Computed values

RbKS in F-43m | DFT-r2SCAN | lowest zone-center optical phonon frequency (negative if imaginary) 102.9 1/cm | Tr(κ_L)/3 at room temperature 2.201 W/(m K) | mean κ_lat of the monoisotopic crystal at room temperature 2.207 W/(m K)
ordered CsNa0.5Li0.5Te0.25Se0.75 in Fmm2, #42, at 3 GPa | DFT-HSE06 | lowest zone-center optical phonon frequency (negative if imaginary) 50.18 1/cm
AgKTe in P-6m2, #187 | DFT-r2SCAN | lowest zone-center optical phonon frequency (negative if imaginary) 59.19 1/cm | Tr(κ_L)/3 at room temperature 1.488 W/(m K) | 300 K lattice thermal conductivity (LTC) transverse to the c axis 1.899 W/(m K) | κ_L,c(300 K) 0.665 W/(m K) | mean κ_lat of the monoisotopic crystal at room temperature 1.495 W/(m K)
ilmenite-type MgGeO3 in R-3, +3% biaxial strain in the (10-10) plane | DFT-r2SCAN | lowest zone-center optical phonon frequency (negative if imaginary) 188.1 1/cm